Computed values

Formula, Space group, Method, Result
orthorhombic Hf2SiN4, Imma, DFT (r2SCAN), formation energy per atom -1.5 eV/atom
Ca3LaFe4Sn12, Pm-3n, DFT (r2SCAN), site magnetic moment (max.) 2.35 μ_B; μ_0M 0.00 T; absolute DOS spin polarization at E_F 0.00 %; min(E_non-FM) − E_FM -44.9 meV per magnetic atom